Formula & Functional & Remark & Charge-state transition level (+/0) referenced to the VBM [eV] & Charge-state transition level (+/0) under the CBM [eV] & Charge-state transition energy E(+1/0) on the absolute vacuum scale [eV] & Charge-state transition level (0/−) referenced to the VBM [eV] & Charge-state transition level (0/−) under the CBM [eV] & Charge-state transition energy E(0/-1) on the absolute vacuum scale [eV] \\
\hline
C substitutional at the S site of freestanding single-layer 1T-ZrS$_2$ & HSE06 & the same atoms are lower as another defect; one charge is never the lowest in HSE06 (negative U); such values missed their lab check & 0.90 & 1.16 & -6.21 & 1.57 & 0.48 & -5.54 \\